ordered SnTe0.25Se0.75 in Pm by Meep, on r²SCAN+rVV10 with the gap of HSE06 => wire-grid polarizer extinction ratio at 193 nm 13.0 dB, wire-grid transmittance T at λ = 193 nm 29 %
Na1 Nb1 O5 Si1 in Pnma by Meep, on r²SCAN with the gap of HSE06 => wire-grid polarizer extinction ratio at 193 nm 40.5 dB, wire-grid transmittance T at λ = 193 nm 27 %
AcN in R3m by Meep, on r²SCAN with the gap of HSE06 => wire-grid polarizer extinction ratio at 193 nm 36.8 dB, wire-grid transmittance T at λ = 193 nm 23 %
Zn7Mn9S16 in P-4, gap: HSE06, wavelength: 193, period: 100, width: 30, height: 150 by Meep, on r²SCAN with the gap of HSE06 => wire-grid polarizer extinction ratio at 193 nm 42.2 dB, wire-grid transmittance T at λ = 193 nm 26 %
Mg1 S2 in Pa-3 by Meep, on r²SCAN with the gap of HSE06 => wire-grid polarizer extinction ratio at 193 nm 0.1 dB, wire-grid transmittance T at λ = 193 nm 3 %
Ge2 Mo1 N4 in P6_3/mmc, gap: HSE06, wavelength: 193, period: 100, width: 30, height: 150 by an index that was given by hand (remark: with an index that was given by hand) => wire-grid polarizer extinction ratio at 193 nm 43.9 dB, wire-grid transmittance T at λ = 193 nm 28 %, film RI at 193 nm 2.17, film extinction coefficient at 193 nm 1.22
iron thiosilicate (Fe2SiS4) in P-42m by Meep, on r²SCAN with the gap of HSE06 => wire-grid polarizer extinction ratio at 193 nm 23.6 dB, wire-grid transmittance T at λ = 193 nm 34 %
Gd8 O48 Sc8 Te1 W7 in P1, gap: HSE06, wavelength: 193, period: 100, width: 30, height: 150 by Meep, on r²SCAN with the gap of HSE06 => wire-grid polarizer extinction ratio at 193 nm 55.2 dB, wire-grid transmittance T at λ = 193 nm 28 %